PBEsol on HSE06 geometries run on Al₂O₃ film on the As-terminated In₀.₅Ga₀.₅As(001) substrate, O on As's site with added H (charge 0; 4.4 Å into the In0.5Ga0.5As from the interface; nearest its centre are H at 0.5 Å, O at 0.5 Å and Ga at 2.1 Å) in a stack (remark: atoms' shifts narrowly missed their lab check; one small model of the interface; the alloy is an ordered stand-in) finished: defect-induced In 3d core-level binding-energy shift without final-state effects, for an individual atom 4.4 Å from the defect centre = 0.00 eV, defect-induced Ga 2p core-level binding-energy shift without final-state effects, for an individual atom 4.5 Å from the defect centre = -0.03 eV, defect-induced In 3d core-level binding-energy shift without final-state effects, for an individual atom 4.6 Å from the defect centre = 0.01 eV, defect-induced As 3d core-level binding-energy shift without final-state effects, for an individual atom 4.6 Å from the defect centre = -0.31 eV, defect-induced As 3d core-level binding-energy shift without final-state effects, for an individual atom 4.8 Å from the defect centre = -0.41 eV
PBEsol on HSE06 geometries run on a-Al₂O₃/a-InGaZnO₄ stack, O vacancy (charge +2; 2.0 Å into the amorphous Al2O3 from the interface; nearest its centre are In at 2.5 Å, Al at 2.5 Å and O at 2.5 Å) in a stack (remark: atoms' shifts narrowly missed their lab check; one small model of the interface; includes a wider rearrangement of the stack) finished: defect-induced In 3d core-level binding-energy shift without final-state effects, for an individual atom 2.5 Å from the defect centre = 0.56 eV, defect-induced Al 2p core-level binding-energy shift without final-state effects, for an individual atom 2.5 Å from the defect centre = 0.26 eV, defect-induced O 1s core-level binding-energy shift without final-state effects, for an individual atom 2.5 Å from the defect centre = 0.90 eV, defect-induced O 1s core-level binding-energy shift without final-state effects, for an individual atom 2.6 Å from the defect centre = -0.81 eV, defect-induced O 1s core-level binding-energy shift without final-state effects, for an individual atom 2.7 Å from the defect centre = 0.20 eV, initial-state O 1s core-level shift (CLS) in binding energy due to the defect for a single atom at 2.8 Å from its centre (lower in value of 2 inequivalent sites there) = 0.27 eV
PBEsol on HSE06 geometries run on a-HfO₂/a-In₂O₃ stack, O vacancy with added NH (charge 0; 1.0 Å into the amorphous In2O3 from the interface; nearest its centre are H at 0.5 Å, N at 0.5 Å and In at 2.3 Å) in a stack (remark: atoms' shifts narrowly missed their lab check; one small model of the interface) finished: defect-induced In 3d core-level binding energy shift (initial-state approximation, mean of 2 atoms at 2.3 Å from the defect centre) = -0.07 eV, defect-induced Hf 4f core-level binding-energy shift without final-state effects, for an individual atom 2.4 Å from the defect centre = 0.07 eV, defect-induced O 1s core-level binding-energy shift without final-state effects, for an individual atom 2.5 Å from the defect centre = 0.06 eV, defect-induced initial-state O 1s binding-energy shift averaged over 2 atoms 2.9 Å from the defect center (lower-valued of 2 site types at that distance) = -0.07 eV, defect-induced chemical shift of the oxygen 1s binding energy (initial state, one atom, higher-valued of 2 environments at 2.9 Å from the defect centre) = 0.01 eV, defect-induced O 1s core-level binding-energy shift without final-state effects, for an individual atom 3.1 Å from the defect centre = 0.07 eV
PBEsol on HSE06 geometries run on a-Al₂O₃/a-InGa₃Zn₂O₈ stack, Hf on Ga's site with added H (charge +2; 2.5 Å into the amorphous InGa3Zn2O8 from the interface; nearest its centre are O at 1.9 Å, H at 1.9 Å and Hf at 1.9 Å) in a stack (remark: atoms' shifts narrowly missed their lab check; one small model of the interface; includes a wider rearrangement of the stack) finished: defect-induced In 3d core-level binding-energy shift without final-state effects, for an individual atom 3.1 Å from the defect centre = 0.62 eV, defect-induced O 1s core-level binding-energy shift without final-state effects, for an individual atom 3.5 Å from the defect centre = 0.49 eV, defect-induced O 1s core-level binding-energy shift without final-state effects, for an individual atom 3.6 Å from the defect centre = -0.11 eV, defect-induced Ga 2p core-level binding-energy shift without final-state effects, for an individual atom 3.6 Å from the defect centre = 0.54 eV, defect-induced Zn 2p core-level binding-energy shift without final-state effects, for an individual atom 3.9 Å from the defect centre = 0.32 eV, initial-state O 1s core-level shift (CLS) in binding energy due to the defect for a single atom at 4.0 Å from its centre (lower in value of 2 inequivalent sites there) = -0.06 eV